First-principles data

[HSE06 ΔSCF on r²SCAN geometries] Si (silicon), Sb–N defect pair (Sb(Si)–N(Si)), charge 0, atom: Si with 1 N at 1.83 Å and 3 Si at 2.34 to 2.44 Å, 1.8 Å from the defect (remark: such values missed their lab check; one k-point can split like atoms by about 0.3 eV; the frozen core may make Si's shifts 10 to 20% too large): Si 2p core-level binding energy shift from the defect-free crystal = 0.95 eV
[HSE06 ΔSCF] SiO2/Si(001) stack (structure 2), Si atom (bonded to 1 H at 1.58 Å, 1 O at 1.63 Å and 2 Si at 2.34 to 2.37 Å; bonded to the added H; 2.4 Å into the Si from the interface) at interstitial H (charge +1; 1.9 Å into the Si from the interface) in a stack (remark: atoms' shifts narrowly missed their lab check; one small model of the interface; the frozen core made Si's shifts 12% too large in test molecules): silicon 2p core-electron binding energy relative to its average inside the Si with the defect absent = 2.06 eV
[PBEsol ΔSCF on HSE06 geometries] SiO2 on a 4H-SiC(11-20) substrate, Si atom (bonded to 3 O at 1.58 to 1.76 Å and 1 C at 1.85 Å; 3.3 Å from the defect's centre; 0.8 Å into the amorphous SiO2 from the interface) at interstitial C (charge +2; 0.7 Å into the amorphous SiO2 from the interface) in a stack (remark: atoms' shifts narrowly missed their lab check; one small model of the interface; atoms move off their sites; the frozen core made Si's shifts 12% too large in test molecules): ΔE_B(Si 2p) relative to the same atom in the defect-free system = 1.69 eV, ΔE_B^initial(Si 2p) vs. the same atom without the defect = 1.73 eV, contribution of final-state screening to the silicon 2p XPS shift compared with the same atom without the defect = -0.04 eV